hafnium at an interstitial site near the junction of monoclinic-phase HfO₂(001) and amorphous SiO₂, 1.1 Å deep in the amorphous SiO₂ measured from interface #2, number of O bonds 5 for charge +4 e and 6 for charge -2 e; TASK (remark: one site in one model; includes a wider rearrangement of the stack; the defect moves or rebonds away from this site; not converged with the cell's size; the same calculation in HSE06 missed its lab check); effective correlation energy U (charge +3) -1.80 eV